First-principles data

1. CrB-type MoB, Au_Mo center, 7.14% Au substitution: MS0 N(E) within ~0.4 eV of EF 0.401 states/eV per atom